First-principles data

Hf6RhIr5 (C2/m, no. 12) was studied in r2SCAN, where its formation energy equals -1.04 eV/atom.
Within r2SCAN+rVV10, Cs2NaTlSb2 (Ibam) is found to have a band centre from the valence band top (filled shells, Sb 5s) of -8.24 eV, an electrons per atom (filled shells, Sb 5p) of 4.1 and a band centre from the valence band top (filled shells, Sb 5p) of -1.24 eV.
Within r2SCAN+U, Sr4MnF10 (I4/m, no. 87) is found to have an other spins edge below the valence band top of 1.49 eV and an other spins edge above the conduction band bottom of 0.42 eV.
Within r2SCAN, K3CoO2 (Pnma) is found to have a Neel temperature of 5.4 K, a mean field temperature of 11 K, a Curie Weiss temperature of -13 K, a magnon bandwidth of 2.7 meV, a fastest magnon speed of 1.3 km/s and a slowest magnon speed of 0.69 km/s.
Within r2SCAN+rVV10, Y2PoSe2 (Immm, no. 71) is found to have a distance to the next valence band of 0.20 eV.
Within r2SCAN + SOC, Li6MnBr8 (Fm-3m) is found to have a magnetic anisotropy constant of -0.0059 MJ/m³ and a magnetic anisotropy energy of -0.012 meV per magnetic atom.
Within HSE06, MgZnSe2 (R3m, no. 160) is found to have a computed least direct gap of 2.77 eV, a computed band gap with spin-orbit coupling of 2.63 eV and a computed least direct gap with spin-orbit coupling of 2.63 eV.
Within HSE06, La2BiO5 (C2, no. 5) is found to have a computed least direct gap of 2.49 eV, a computed band gap with spin-orbit coupling of 2.02 eV and a computed least direct gap with spin-orbit coupling of 2.45 eV.
CsRb3Hg2Pb2 (Pm, no. 6) was studied in r2SCAN, where its field gradient Vzz (Cs) equals -3.32 ×10²¹ V/m², its field gradient's asymmetry (Cs) equals 0.15, its quadrupole coupling size (Cs) equals 0.276 MHz and its highest NQR line (Cs) equals 0.059 MHz.
NbNiIrAl (I-4m2, no. 119) was studied in r2SCAN, where its plasma frequency equals 1.42 eV, its rms Fermi velocity equals 2.89 ×10⁵ m/s, its resistivity times mean free path equals 79.1 ×10⁻¹⁶ Ω m², its lowest plasma frequency equals 1.18 eV, its highest plasma frequency equals 1.81 eV and its resistivity times mean free path along best axis equals 45.4 ×10⁻¹⁶ Ω m².
SrCaZnN2 (I4mm, no. 107) was studied in r2SCAN, where its elastic constant (C11) equals 139 GPa, its elastic constant (C12) equals 32.3 GPa, its elastic constant (C13) equals 43.8 GPa, its elastic constant (C33) equals 205 GPa, its elastic constant (C44) equals 25.0 GPa and its elastic constant (C66) equals 53.2 GPa.
Ti2Ni3Pd3 (Pmmm, no. 47) was studied in r2SCAN, where its mean Bader charge (Ti) equals 1.53 e, its mean Bader charge (Ni) equals -0.31 e and its mean Bader charge (Pd) equals -0.70 e.